DFT results

CsAc₃Sb₂Te₂ in R-3m | hybrid DFT (HSE06) | theoretical lowest direct bandgap: 1.36 eV | theoretical Eg (with SOC): 0.65 eV
Ga2Al4O9 in P3c1 | hybrid DFT (HSE06) | theoretical lowest direct bandgap: 6.61 eV | theoretical Eg (with SOC): 6.54 eV | density ρ: 4.90 g/cm3 | E_compound − E_competing phases: 17 meV atom⁻¹
GdIn₁₁Ge₆Te₃₅Se in P1 | hybrid DFT (HSE06) | theoretical lowest direct bandgap: 1.07 eV
NdCu₃Se₂S in Pnma | HSE06+D3 (remark: 4f levels left out) | theoretical lowest direct bandgap: 1.64 eV
Na₂B₅C₂N₃ in C222₁ | r²SCANh | theoretical lowest direct bandgap: 2.44 eV | density ρ: 2.12 g/cm3 | E_compound − E_competing phases: -3 meV atom⁻¹
LiB₃N in P-3m1 | r²SCANh | theoretical lowest direct bandgap: 3.60 eV | density ρ: 2.26 g/cm3 | E_compound − E_competing phases: 267 meV atom⁻¹
wurtzite CoO in P63mc | hybrid DFT (HSE06) | theoretical lowest direct bandgap: 2.25 eV
ThSiS₄ in I4₁/acd | hybrid DFT (HSE06) | theoretical lowest direct bandgap: 3.50 eV | theoretical Eg (with SOC): 3.38 eV
ThFe₂Co₂Si₂P₁₀ in C2/m | hybrid DFT (HSE06) | theoretical lowest direct bandgap: 0.51 eV | theoretical Eg (with SOC): 0.45 eV
Al₂TeO₆ in P-31m | hybrid DFT (HSE06) | theoretical lowest direct bandgap: 3.60 eV
Cu3TaTeS3 in R3m | hybrid DFT (HSE06) | theoretical lowest direct bandgap: 3.12 eV | theoretical Eg (with SOC): 2.40 eV | density ρ: 5.38 g/cm3 | E_compound − E_competing phases: -5 meV atom⁻¹
Gd₄NiGe₃O₁₃ in P6₃ | hybrid DFT (HSE06) | theoretical lowest direct bandgap: 4.97 eV
dolomite CaMg(CO₃)₂ | hybrid DFT (HSE06) | theoretical lowest direct bandgap: 7.68 eV
Ba2Mg2Zn2B3As4N3 in P-1 | hybrid DFT (HSE06) | theoretical lowest direct bandgap: 1.42 eV | theoretical Eg (with SOC): 1.32 eV
CaHf₃O₇ in R-3m | hybrid DFT (HSE06) | theoretical lowest direct bandgap: 4.77 eV | theoretical Eg (with SOC): 4.74 eV
LiVO₃·H₂O in P2₁/m | r²SCAN+rVV10 | theoretical lowest direct bandgap: 3.16 eV